Computed values

Within transition-state theory on optB88-vdW//r²SCAN+rVV10 (no better than guessing on published processes), the initial uptake of tricarbonyl(trimethylenemethane)ruthenium after the inhibitor butanal (100 Pa; a layer with a one-molecule gap in each cell wherever it stays) on clean Ru(0001) surface versus an a-HfO2 surface with 6.7 OH groups per nm² (partial pressure of the precursor: 10 Pa) (remark: r2SCAN+rVV10 missed its lab check on sticking probabilities; first steps on ideal surfaces, not a film's selectivity; one patch of a glass that a learned potential made; the limits are for a further step that takes 1 s or no time; this approach missed its lab check on selectivity; uptake on HfO2 is rough; uptake on Ru(0001) is rough) is found to have a lower limit of log10 of the uptake rate on Ru(0001) over that on HfO2 (150 °C) of 5.5, a lower limit of log10 of the uptake rate on Ru(0001) over that on HfO2 (250 °C) of 4.7, a lower limit of log10 of the uptake rate on Ru(0001) over that on HfO2 (350 °C) of 4.3, a upper limit of log10 of the uptake rate on Ru(0001) over that on HfO2 (150 °C) of 7.4, a upper limit of log10 of the uptake rate on Ru(0001) over that on HfO2 (250 °C) of 6.7 and a upper limit of log10 of the uptake rate on Ru(0001) over that on HfO2 (350 °C) of 5.8.